Calculated properties

With PET-OMat-S (machine-learned potential), we obtain for PtCo₇ (Fm-3m, no. 225) a mixing energy relative to Co and Pt in the Fm-3m structure of -19.36 meV atom⁻¹, a Poisson's ratio (Hill) of 0.270, a polycrystalline longitudinal elastic wave velocity v_l of 5.244 km/s, a v_t (polycrystal) of 2.944 km/s and a θ_D from elastic constants of 430.7 K.